| Compound | Space group | Method | Result |
|---|---|---|---|
| GeSeTh | I4/mmm, tetragonal | r2SCAN meta-GGA | average volume of thorium atoms by Bader partitioning 21.7 Å³; average volume of germanium atoms by Bader partitioning 23.2 Å³; average volume of selenium atoms by Bader partitioning 27.8 Å³ |
| Nb5PdRh6 | Immm, orthorhombic | r2SCAN meta-GGA | average volume of niobium atoms by Bader partitioning 13.3 Å³; average volume of rhodium atoms by Bader partitioning 17.1 Å³; average volume of palladium atoms by Bader partitioning 15.6 Å³ |
| Pt3Y2 | C2/m, monoclinic | r2SCAN meta-GGA | average volume of yttrium atoms by Bader partitioning 14.5 Å³; average volume of platinum atoms by Bader partitioning 24.3 Å³ |
| C12H8CuN4S2 | C2/c | r²SCAN+rVV10 | average volume of copper atoms by Bader partitioning 11.1 Å³; average volume of carbon atoms by Bader partitioning 10.2 Å³; average volume of nitrogen atoms by Bader partitioning 14.8 Å³; average volume of hydrogen atoms by Bader partitioning 6.0 Å³; average volume of sulfur atoms by Bader partitioning 33.1 Å³ |
| AgLaMgPd | R3m, rhombohedral | r2SCAN meta-GGA | average volume of lanthanum atoms by Bader partitioning 23.8 Å³; average volume of magnesium atoms by Bader partitioning 7.9 Å³; average volume of palladium atoms by Bader partitioning 31.1 Å³; average volume of silver atoms by Bader partitioning 29.1 Å³ |
| In2Ni9Y | P4/mbm, tetragonal | r2SCAN meta-GGA | average volume of yttrium atoms by Bader partitioning 14.5 Å³; average volume of nickel atoms by Bader partitioning 12.6 Å³; average volume of indium atoms by Bader partitioning 16.3 Å³ |
| InSbSeSn | R3m, rhombohedral | r²SCAN+rVV10 | average volume of indium atoms by Bader partitioning 25.4 Å³; average volume of tin atoms by Bader partitioning 28.4 Å³; average volume of antimony atoms by Bader partitioning 38.8 Å³; average volume of selenium atoms by Bader partitioning 33.6 Å³ |
| SrSn3S4 | Pm | r²SCAN+rVV10 | average volume of strontium atoms by Bader partitioning 18.4 Å³; average volume of tin atoms by Bader partitioning 22.5 Å³; average volume of sulfur atoms by Bader partitioning 27.6 Å³ |
| Ge3NiZr3 | C2/m, monoclinic | r2SCAN meta-GGA | average volume of zirconium atoms by Bader partitioning 15.3 Å³; average volume of nickel atoms by Bader partitioning 14.4 Å³; average volume of germanium atoms by Bader partitioning 20.6 Å³ |
| Al2Au7Cu2 | C2/m, monoclinic | r2SCAN meta-GGA | average volume of copper atoms by Bader partitioning 11.8 Å³; average volume of gold atoms by Bader partitioning 21.3 Å³; average volume of aluminum atoms by Bader partitioning 6.4 Å³ |
| Br12Pb3Rb5 | P-62m, hexagonal | r²SCAN+rVV10 | average volume of rubidium atoms by Bader partitioning 27.8 Å³; average volume of lead atoms by Bader partitioning 24.7 Å³; average volume of bromine atoms by Bader partitioning 41.5 Å³ |
| ordered Ba0.5Ca0.5Au | P4/mmm, tetragonal | r2SCAN meta-GGA | average volume of barium atoms by Bader partitioning 27.2 Å³; average volume of calcium atoms by Bader partitioning 13.9 Å³; average volume of gold atoms by Bader partitioning 34.2 Å³ |